{"formula": "gaseous BHEt2⁺", "case": "doublet, cation of: diethylborane", "xc": "ωB97X-D3(BJ)", "q_Hirshfeld(B) [e]": 0.30, "Hirshfeld atomic charge of the terminal H on the B centre [e]": 0.00, "least positive Hirshfeld charge on one ethyl ligand [e]": 0.31, "most positive Hirshfeld charge on one ethyl ligand [e]": 0.40, "Hirshfeld spin on B": 0.19, "Hirshfeld N_α − N_β for the terminal H on the central B": 0.01}
{"formula": "amorphous Al2O3 with 7.2×10¹⁴ OH/cm²", "case": "reaction MoCl5 → MoCl4* + Cl* at a full inhibitor layer of hexafluoroacetylacetone (enol) (bound by Hhfac + OH* → C5HO2F6* + H2O; 2.7 per nm²), 1.11 nm² surface unit cell, gas-phase pressure of 10 Pa", "xc": "transition-state theory on rev-vdW-DF2//r²SCAN+rVV10", "remark": "not checked against measurements; a product has no bond to the surface, and might desorb; a surface atom is drawn up, over an unknown barrier; an unconfirmed saddle; one patch of a glass that a learned potential made; other bonds change too; the slab has a lower form; with estimated vibrations", "log10 k_r (reverse reaction, k_r in s⁻¹) at 400 °C": -0.9}
{"formula": "H2O(ads) on (Al,Ni)-terminated NiAl(110) with O preadsorbed at 10.7 nm⁻²", "case": "A = 0.94 nm²", "xc": "rev-vdW-DF2", "remark": "the surface itself rearranges", "Bader net charge Q_ads [e]": 0.01, "ΔWF on adsorption [eV]": -1.10, "highest harmonic vibrational frequency of the adsorbate [1/cm]": 3629}
{"formula": "loss of one H atom from adsorbed Hf(NH2) to the Hf/N-terminated HfN(100) surface, leaving Hf(NH)* and H*", "xc": "r²SCAN+rVV10//rev-vdW-DF2", "remark": "this method puts whole depositions too far uphill; the program warned about an electronic state", "reaction energy E_rxn, non-interacting separate adsorbates [eV]": -0.56}
{"formula": "bare (110) face of tungsten", "case": "reaction MoCl5 → MoCl4* + Cl* at a full inhibitor layer of p-toluidine (bound by toluidine → C7H8N* + ½ H2; 2.0 per nm²), supercell area of 1.48 nm²", "xc": "r²SCAN+rVV10", "remark": "the inhibitors move aside, over an unknown barrier", "TS bond length of the reacting Mo–Cl pair [Å]": 2.89, "TS bond length of the reacting Mo–W pair [Å]": 3.45, "TS bond length of the reacting Cl–W pair [Å]": 2.41}
{"formula": "Nb2O5 with an amorphous structure", "case": "reaction Nb-O + H2O → Nb-OH + H-O of one molecule with one Nb-O bond, 3-bond average, typical sites", "xc": "r²SCAN+rVV10", "remark": "this method missed its lab check on reaction energies; a learned potential made the glass; the search is unsure in glasses with a metal; at some sites the attacked bond doesn't fully break", "ΔE_rxn (vs. free molecule + empty glass, negative = favourable) [eV]": -0.27}
{"formula": "methylated amorphous SiO2 (a model of SiOCH), with 2.8 Si-CH3 and 1.4 OH per nm²", "case": "reaction OH* + BuSH → SBu* + H2O (BuSH = butanethiol), 1.45 nm² cell, gas at 10 Pa", "xc": "transition-state theory on HSE06-D3(BJ)//r²SCAN+rVV10", "remark": "r2SCAN+rVV10 missed its lab check on sticking probabilities; one patch of a glass that a learned potential made; the slab may have a lower form; with estimated vibrations", "Arrhenius activation energy referenced to the adsorbed state at 250 °C [eV]": 1.72, "common logarithm of the forward reaction rate coefficient (per second, from the adsorbed state) at 250 °C": -5.1, "log10 k_r (reverse reaction, k_r in s⁻¹) at 250 °C": 3.4, "log10 of the reactive uptake coefficient at 250 °C": -14.7}
{"formula": "(2×1)-reconstructed Si(100) surface with each dimer atom capped by a single Cl", "case": "etch step (*Ge)2(*SiCl)SiCl + HCl(g) → (*Ge)(*SiCl)SiCl2 + *GeH (HCl breaking the Si-Ge back bond; Ge in place of two of the site's Si neighbours), in-plane cell area of 1.18 nm²", "xc": "transition-state theory on r²SCAN+rVV10", "remark": "this method missed its lab check on barriers", "log10(r/s⁻¹) for barrier crossing per vacant site from the gas at 1 Torr and 25 °C": -22.4, "log10(r/s⁻¹) for barrier crossing per vacant site from the gas at 1 Torr and 250 °C": -11.6, "log10(r/s⁻¹) for barrier crossing per vacant site from the gas at 1 Torr and 600 °C": -5.7, "log10 of the rate constant in s⁻¹ for passage from the adsorbed state through the TS at 25 °C": -16.4, "log10 of the rate constant in s⁻¹ for passage from the adsorbed state through the TS at 250 °C": -4.7}
{"formula": "gas-phase ligand exchange between In(CH3)3 and Al(C2H5)3 to form In(C2H5)(CH3)2 and Al(C2H5)2(CH3)", "xc": "collision-limit rate theory on ωB97M-V//ωB97X-D3(BJ)", "remark": "not checked against measurements; no saddle was found, and the real rate may be far lower", "upper bound on log10(reaction probability per collision) at 300 °C (high-pressure limit)": -0.1, "upper bound on log10(reaction probability per collision) at 400 °C (high-pressure limit)": -0.1}
{"formula": "bare TiN(100) surface", "case": "reaction [C6H5N]H* + Mo(NtBu)2(NMe2)2 → [C6H5N]Mo(NtBu)2(NMe2)* + HNMe2 (Mo(NtBu)2(NMe2)2 = bis(tert-butylimido)bis(dimethylamido)molybdenum) at a full inhibitor layer of aniline (bound by aniline → C6H6N* + ½ H2; 4.5 per nm²), less one molecule per cell,, supercell area of 1.78 nm²", "xc": "optB88-vdW//r²SCAN+rVV10", "remark": "not checked against measurements", "ΔE_r for non-interacting reactants going to non-interacting products [eV]": 1.36}
{"formula": "intermetallic Al8Mo3", "sg": "C2/m, no. 12", "case": "missing Mo atom, 4-fold Wyckoff position with m symmetry, in the setting with β = 101°", "xc": "PBEsol + dilute-defect thermodynamics with r²SCAN vibrations", "remark": "the same calculation in r2SCAN missed its lab check on diffusion in compounds", "base-10 logarithm of the equilibrium number of defects per lattice site at 400 °C in the stoichiometric compound": -14.4, "log₁₀ of the thermal-equilibrium defect concentration per lattice site at 400 °C for an 0.2 at.% Al excess": -7.3, "log₁₀ of the thermal-equilibrium defect concentration per lattice site at 400 °C for an 0.2 at.% Mo excess": -21.2}
{"formula": "Ru(0001), with a quarter layer of O in hcp hollows (2×2) versus methylated amorphous SiO2 (a model of SiOCH), with 2.8 Si-CH3 and 1.4 OH per nm²", "case": "initial uptake of bis(ethylcyclopentadienyl)ruthenium with no inhibitor, precursor partial pressure 10 Pa", "xc": "transition-state theory on r²SCAN+rVV10 (no better than guessing on published processes)", "remark": "this method missed its lab check on sticking probabilities; first steps on ideal surfaces, not a film's selectivity; one patch of a glass that a learned potential made; the limits are for a further step that takes 1 s or no time; the slab may have a lower form; this approach missed its lab check on selectivity; uptake on O-covered Ru may be too high; uptake on SiOCH may be too high", "lower limit of log10 of the uptake rate on O-covered Ru over that on SiOCH (150 °C)": 18.8, "upper limit of log10 of the uptake rate on O-covered Ru over that on SiOCH (150 °C)": 22.8}